Mo3VSi4 (space group #47) by PBEsol (remark: without LO-TO splitting) => highest zone-center phonon frequency 413 cm⁻¹
hcp Ni (space group P63/mmc), +4.5% shear strain between [1-100] and [11-20] by r2SCAN (remark: without LO-TO splitting) => highest zone-center phonon frequency 289 cm⁻¹
Zn2Sb (space group #194) by PBEsol (remark: without LO-TO splitting) => highest zone-center phonon frequency 167 cm⁻¹
MgBi2HfO6 (space group #146), [11-20]–[0001] shear strain: +4.5% by HSE06 (remark: without LO-TO splitting) => highest zone-center phonon frequency 704 cm⁻¹